DFT results

Within GLLB-SC, NaCdI$_3$ (R-3, rhombohedral) (-2% equibiaxial strain in (0001)) is found to have a mean electron effective mass of 0.35 electron masses. Ca$_2$SeF$_2$ (P-3m1, trigonal) (at the lattice parameters of Ca$_2$SF$_2$) was studied in TASK, where its mean electron effective mass equals 0.78 electron masses. Within r²SCAN, ScB3N4 (Amm2) is found to have a mean electron effective mass of 0.82 electron masses. Within HSE06, RbTaP$_2$O$_8$ (C2/m, monoclinic) (+1.5% [001] uniaxial strain) (remark: doubtful) is found to have a mean electron effective mass of 1.11 electron masses. Within GGA-PBEsol, KSnAs (P63mc) (-2% biaxial strain in the (10-10) plane) is found to have a mean electron effective mass of 0.11 electron masses. C$_{26}$H$_{16}$O$_2$ (P2$_1$/c, monoclinic) (+2% equibiaxial strain in (010)) was studied in HSE06+D3(BJ) (remark: doubtful: the cell isn't fully relaxed), where its mean electron effective mass equals 1.67 electron masses. Ag$_3$NO$_3$Se (R3c, rhombohedral) was studied in GGA-PBEsol, where its mean electron effective mass equals 0.53 electron masses. Within HSE06, Mg$_2$As$_2$O$_7$ (C2/m, monoclinic) (at the lattice parameters of Mg$_2$Ta$_2$O$_7$) is found to have a mean electron effective mass of 0.38 electron masses. LiLaO2 (R-3m) was studied in GGA-PBEsol, where its mean electron effective mass equals 1.53 electron masses. Within HSE06+D3(BJ), C$_5$H$_6$N$_2$O$_5$ (P-1, triclinic) (-2.4% equibiaxial strain in (001)) is found to have a mean electron effective mass of 4.28 electron masses. Within GGA-PBEsol, ZrSiC$_2$ (P3m1, trigonal) (+1.5% biaxial strain parallel to (0001), zero out-of-plane strain) is found to have a mean electron effective mass of 0.32 electron masses. Within HSE06, LiHS (Pmc2$_1$, orthorhombic) is found to have a mean electron effective mass of 0.49 electron masses. Within rev-vdW-DF2, Se (C2/c, monoclinic) (at p = 2 GPa) is found to have a mean electron effective mass of 0.17 electron masses. Cs2KCoC6N6 (Fm-3m) was studied in GGA-PBEsol (remark: doubtful: two programs disagree under PBEsol), where its mean electron effective mass equals 5.03 electron masses. SiC (P3m1, trigonal) (-1% equibiaxial strain in (11-20)) was studied in MGGAC, where its mean electron effective mass equals 0.36 electron masses. Measurements on unstrained SiC (α, P63mc) find an electron mass of 0.6 m_e (averaged effective mass). SrTa$_2$O$_6$ (C2/m, monoclinic) was studied in GLLB-SC, where its mean electron effective mass equals 1.40 electron masses. Within rev-vdW-DF2, Cl (Cmce, orthorhombic) (+1.5% [100] uniaxial strain) is found to have a mean electron effective mass of 3.90 electron masses. BeHg$_3$S$_4$ (P-43m, cubic) (at p = 0.5 GPa) was studied in GGA-PBEsol, where its mean electron effective mass equals 0.09 electron masses. Within MGGAC, C$_4$H$_{20}$Al$_4$Cl$_2$P$_2$O$_6$ (P-1, triclinic) is found to have a mean electron effective mass of 1.53 electron masses. Hf$_2$Te$_3$SeCl$_4$ (Cm, monoclinic) was studied in r2SCAN-L, where its mean electron effective mass equals 0.39 electron masses. Within r2SCAN+D3(BJ), C4H20Cl6Ir2O6 (P-1) (remark: doubtful) is found to have a mean electron effective mass of 3.98 electron masses. Within mBJ, Ca$_3$HfTiMnO$_9$ (P3m1, trigonal) (remark: doubtful) is found to have a mean electron effective mass of 1.02 electron masses. Within MS2, Ca3WO6 (P21/c) is found to have a mean electron effective mass of 1.14 electron masses. Within rev-vdW-DF2, C$_5$N$_4$ (R3c, rhombohedral) (+3% biaxial strain parallel to (11-20), zero out-of-plane strain) (remark: doubtful) is found to have a mean electron effective mass of 2.42 electron masses.